Simulation summary

Compound & Space group & Case & Functional & Result \\
\hline
Ca2Pd5Au12 & R-3m & - & r²SCAN & mean atomic volume 18.7 A^3/atom \\
Ti₂V₂Ru & No. 139 & - & r²SCAN & maximum on-site magnetic moment 1.52 μB; J_s 0.00 T; absolute DOS spin polarization at E_F 0.00 %; energy of the lowest non-ferromagnetic order relative to the ferromagnetic state -59 meV per magnetic atom \\
TiSnO₄ & No. 65 & - & DD-RSH-CAM with spin-orbit coupling & theoretical band gap 4.49 eV \\
ThSnPo & I4/mmm & - & r²SCAN & lowest antisite pair formation energy 1.67 eV \\
orthorhombic PdSn & - & (102) facet & r²SCAN & specific surface energy 1.06 J/m² \\
monoclinic NbTe2 & C2/m & (20-1) surface & the study of adsorption in HSE06+D4 (starting from r2SCAN+rVV10's structures) & adsorption energy of hydrogen from HSE06 with the D4 dispersion correction 0.16 eV \\
Th₂MgGe₂ & No. 127 & - & r²SCAN & mean atomic volume 24.4 A^3/atom \\
MgB2O4 & C2/c & (100) surface, sites: 1 & the study of adsorption in the RPA (on RPBE's orbitals and r2SCAN's structures) & RPA adsorption energy of H₂O -0.23 eV \\